First-principles data

With GGA-PBEsol, we obtain for YCu3P2 (space group No. 164) an electronic density of states near the Fermi level (within about 0.4 eV) of 0.116 states/eV per atom.
Calculations on substitutional Fe on the Zr site in AlB2-type zirconium diboride (on 1 of 8 sublattice sites) with MS0 (remark: doubtful: it includes the strain energy of another functional's geometry) yield a ΔE_sub of 3.79 eV.
Calculations on Mn4FePtNi4(110) (space group No. 99) (thickness t = 8.2 Å) with r²SCAN yield an electronic density of states near the Fermi level (within about 0.2 eV) of 0.604 states/eV per atom, a spin polarisation in the vicinity of the Fermi level of -42.52 % and a largest on-site spin moment of 4.045 μB.
With HSE, we obtain for the (110) surface of CoPtNi2Al2 (space group P4mm) (4.0 Å film) an electronic density of states near the Fermi level (within about 0.2 eV) of 0.351 states/eV per atom, a spin polarisation in the vicinity of the Fermi level of 31.65 % and a largest on-site spin moment of 2.008 μB.
Calculations on a neutral Hf vacancy defect (site 2 of 3) in ordered Hf0.6Zr0.4N (space group No. 8) (pure-element reservoirs, 30-atom supercell) with HSE (remark: doubtful: it includes the strain energy of another functional's geometry) yield a defect formation enthalpy ΔHf of 2.87 eV.
With BEEF-vdW, we obtain for LaNi2SbC (space group No. 63) an electronic density of states near the Fermi level (within about 0.4 eV) of 0.806 states/eV per atom.
With v2-sregTM, we obtain for Ta3Ru (space group No. 123) an electronic density of states near the Fermi level (within about 0.4 eV) of 0.515 states/eV per atom.
With LDA, we obtain for Ni3Co4Al (space group No. 123) a calculated VBM–CBM gap of 0.00 eV.
Calculations on Co3Ag2Cu2 (space group No. 107) with EAM (force field) yield a K0 of 133 GPa.
Calculations on BeZnTe2(010) (space group No. 8) (thickness t = 8.2 Å) with HISS yield a calculated min. direct gap of 3.422 eV.
Calculations on Mg2YGa4 (space group No. 15) with BEEF-vdW (remark: doubtful: it includes the strain energy of another functional's geometry) yield a heat of formation of -0.31 eV per atom.
Calculations on substitutional Li on the Ca site in Ca2RuZn3 (space group No. 166) (on 1 of 8 sublattice sites) with PBEsol+U yield an electronic density of states near the Fermi level (within about 0.4 eV) of 0.447 states/eV per atom.
With BEEF-vdW, we obtain for ordered AgTe1.5S0.5(010) (space group No. 9) (thickness t = 18.1 Å) (remark: doubtful: it includes the strain energy of another functional's geometry) a γ_surf of 0.16 J m⁻².
With GGA-PBEsol, we obtain for neutral antisite Pd on the In sublattice (next to 6 In, 4 Ir and 4 Pd) in IrPd3In4 (space group No. 123) (32-atom host supercell) an electronic density of states near the Fermi level (within about 0.4 eV) of 0.378 states/eV per atom.
With r²SCAN, we obtain for a neutral Pt vacancy defect (next to 8 Pt and 4 Y) in YPt6Ga (space group No. 123) (32-atom host supercell) an electronic density of states near the Fermi level (within about 0.4 eV) of 0.577 states/eV per atom.
With HSE, we obtain for YHg3 (space group P63/mmc) an electronic density of states near the Fermi level (within about 0.2 eV) of 0.387 states/eV per atom.
Calculations on FeCu3Sb4Te4 (space group No. 6) with HSE (remark: not the ground state) yield a volume of 29.1 Å³/atom.
Calculations on NaBeP(11-20) (space group No. 187) (thickness t = 9.1 Å) with mTASK yield an E_vac − E_CBM of 2.09 eV.
Calculations on ordered SrNiSn0.5Ge1.5 (space group No. 8) with GGA-PBEsol yield a heat of formation of -0.55 eV per atom.
With SOGGA, we obtain for the (11-20) surface of MgBe2P2 (space group P-3m1) (12.7 Å film) an E_vac − E_CBM of 3.94 eV.
Calculations on substitutional W on the Hf site in tetragonal hafnium oxide (W doping level: 12.5%) with r²SCAN yield a total spin magnetic moment of the cell of 2 μB and a largest on-site spin moment of 1.100 μB.
Calculations on HfVTa4Si4 (space group No. 83) with vdW-DF-C09 yield an electronic density of states near the Fermi level (within about 0.4 eV) of 0.535 states/eV per atom.
With PBEsol+DMFT, we obtain for nickel metavanadate (space group No. 38) a largest lasting magnetic moment of any d shell in the paramagnetic regime of 1.813 μB and a largest instantaneous d-shell magnetic moment of 1.875 μB.
With r²SCAN, we obtain for Ag2SnSe3(010) (space group No. 36) (thickness t = 11.0 Å) an ionization potential of 5.65 eV.